First-principles data

Rb<sub>2</sub>HfClBr<sub>5</sub> [I4mm], neutral antisite Br on the Cl sublattice, 36-site supercell by r2SCAN => mean outward NN displacement Δr around the defect 0.061 Å, maximum host-atom displacement 0.061 Å
PtPd<sub>4</sub>Cu<sub>3</sub> [Pmma], neutral vacant Cu site (site 1 of 3), 32-site supercell by r2SCAN => mean outward NN displacement Δr around the defect -0.017 Å, maximum host-atom displacement 0.056 Å
RbMg<sub>4</sub>Sb<sub>3</sub> [R-3m], neutral vacant Mg site (4-fold site), 32-site supercell by r2SCAN => mean outward NN displacement Δr around the defect 0.068 Å, maximum host-atom displacement 0.268 Å
Zr<sub>6</sub>Al<sub>2</sub>P [P31m], neutral antisite Al on the P sublattice, 54-site supercell by r2SCAN => mean outward NN displacement Δr around the defect 0.060 Å, maximum host-atom displacement 0.084 Å
Ge4STe3 [Cm], neutral S vacancy (site 1 of 2), 32-atom cell by HSE06 => mean outward NN displacement Δr around the defect -0.057 Å, maximum host-atom displacement 0.952 Å
YRu<sub>6</sub>P<sub>4</sub> [P-6m2], neutral vacant Ru site (12-fold site), 33-site supercell by r2SCAN => mean outward NN displacement Δr around the defect -0.013 Å, maximum host-atom displacement 0.081 Å
Sr<sub>3</sub>VSi<sub>2</sub>O<sub>8</sub> [P-3m1], neutral vacant Sr site (23-fold site), 42-site supercell by r2SCAN (remark: doubtful: the result may have an error that comes from the set-up or the analysis) => mean outward NN displacement Δr around the defect 0.164 Å
Mg<sub>3</sub>CdZn<sub>3</sub>O<sub>7</sub> [Cm], neutral vacant O site (site 4 of 7), 28-site supercell by r2SCAN => mean outward NN displacement Δr around the defect -0.172 Å, maximum host-atom displacement 0.337 Å